Simulation summary

Q: What does HSE06 give for Ni$_{13}$Pd$_2$ (P-1, No. 2)?
A: The magnetic moment is 0.79 μ_B/atom.

Task: estimate the r2SCAN result for Ni$_2$FeMn$_3$ (P4/mmm, No. 123).
Answer: magnetic moment 2.50 μ_B/atom

Task: estimate the HSE06 result for wolframite-type MoNiO$_4$ ((001) biaxial strain, ε = -2%).
Answer: magnetic moment 0.33 μ_B/atom

Q: What does PBEsol give for Pt4NiCu3 (P4/mmm) (+3% uniaxial strain along [100])?
A: The magnetic moment is 0.19 μ_B/atom.

Task: estimate the PBEsol result for Ni$_{12}$Pd$_3$Mn (P4/mmm, No. 123).
Answer: magnetic moment 0.75 μ_B/atom

Task: estimate the GAM result for Mg2ScNi9 (R-3m).
Answer: magnetic moment 0.23 μ_B/atom

Task: estimate the r2SCAN result for Sn$_5$MnV$_2$Si (C2, No. 5) ((001) in-plane biaxial strain of +3.6%, no out-of-plane cell relaxation).
Answer: magnetic moment 0.77 μ_B/atom

Q: What does LDA give for FeY$_2$C (Immm, No. 71)?
A: The magnetic moment is 0.13 μ_B/atom.

Q: What does PBEsol give for NiCoCaGe$_2$ (I-4m2, No. 119) ((001) biaxial strain, ε = -1%)?
A: The magnetic moment is 0.12 μ_B/atom.

Task: estimate the r2SCAN result for VMnO$_4$ (Cmmm, No. 65) (remark: doubtful).
Answer: magnetic moment 0.67 μ_B/atom

Q: What does r2SCAN give for RuTiZrBa$_3$O$_9$ (Amm2, No. 38)?
A: The magnetic moment is 0.13 μ_B/atom.

Q: What does HSE06 give for CuAu$_3$Co (C2/c, No. 15) (remark: not the ground state)?
A: The magnetic moment is 0.42 μ_B/atom.

Task: estimate the LAK result for Sc3CoAg2 (P4/mmm) (+2.25% biaxial strain in the (001) plane, other dimensions held).
Answer: magnetic moment 0.08 μ_B/atom

Q: What does PBEsol give for IrHfSr2O6 (C2/m, no. 12)?
A: The magnetic moment is 0.08 μ_B/atom.

Task: estimate the PBE0 result for alpha-MnMoO4-type VCrO$_4$ (C2/m, No. 12) (at a pressure of 4.5 GPa).
Answer: magnetic moment 0.50 μ_B/atom

Q: What does PBEsol give for Eu$_2$O$_2$Te (P-3m1, No. 164)?
A: The magnetic moment is 2.51 μ_B/atom.

Q: What does WC give for Pt$_2$MnTi (P4/mmm, No. 123)?
A: The magnetic moment is 0.66 μ_B/atom.

Task: estimate the vdW-DF2 result for Zn$_7$Mn (R-3m, No. 166).
Answer: magnetic moment 0.00 μ_B/atom

Q: What does PBEsol give for Pd$_8$Mn (I4/mmm, No. 139)?
A: The magnetic moment is 0.57 μ_B/atom.

Q: What does SCAN+rVV10 give for Mn$_3$Fe$_5$ (I4/mmm, No. 139) (remark: doubtful)?
A: The magnetic moment is 1.91 μ_B/atom.

Q: What does rev-vdW-DF2 give for Fe4STe3 (P4mm) (+3% biaxial strain in the (001) plane)?
A: The magnetic moment is 0.50 μ_B/atom.

Q: What does r2SCAN give for VGaF3 (Pm-3m) (-1% biaxial strain in the (001) plane)?
A: The magnetic moment is 0.00 μ_B/atom.

Task: estimate the HSE06 result for RhCo4Ga5 (P4/mmm) (+0.5% uniaxial strain along [001]).
Answer: magnetic moment 0.35 μ_B/atom

Task: estimate the HSE06 result for TiFe$_3$Bi$_3$CaO$_{12}$ (R3, No. 146) (cell parameters taken from SrBi$_3$Fe$_3$TiO$_{12}$).
Answer: magnetic moment 0.75 μ_B/atom

Q: What does PBEsol give for GaInNi$_2$Fe$_4$ (P-4m2, No. 115) (cell parameters taken from Fe$_4$Ni$_2$AlGa)?
A: The magnetic moment is 1.17 μ_B/atom.

Task: estimate the HSEsol result for TiFe6Ge4Si2 (P6/mmm) (+1.5% uniaxial strain along [1-100]).
Answer: magnetic moment 0.01 μ_B/atom

Q: What does LDA give for MnZnAsO (P4/nmm, No. 129) (AFM ↑↓↑↓)?
A: The magnetic moment is 0.00 μ_B/atom.

Task: estimate the LDA+U result for CrAg$_2$S$_2$F (P-3m1, No. 164) (up-up-down-down magnetic structure).
Answer: magnetic moment 0.00 μ_B/atom

Q: What does BEEF-vdW give for OsCl$_4$ (Cmmm, No. 65) ((001) biaxial strain, ε = -1%)?
A: The magnetic moment is 0.00 μ_B/atom.

Task: estimate the r2SCAN result for CMn2 (C2/m) (90° spiral magnetic order).
Answer: magnetic moment 0.00 μ_B/atom

Task: estimate the LDA+U result for CrAsSe (Pca21) (spins up-up-down-down).
Answer: magnetic moment 0.00 μ_B/atom

Q: What does HSE06 give for VTiO$_4$ (P2$_1$2$_1$2$_1$, No. 19)?
A: The magnetic moment is 0.17 μ_B/atom.